DFT results

rhombohedral KB4N4 [R3m] was studied in r2SCAN+rVV10, for the best-conducting or the mean polarisation, where its photon energy for an interband contribution of 1 to the imaginary permittivity (light polarized along the best-conducting direction or polarization-averaged) equals 5.27 eV and its lowest plasmon excitation energy (polarization-averaged or polarized along the best-conducting direction) equals 1.78 eV.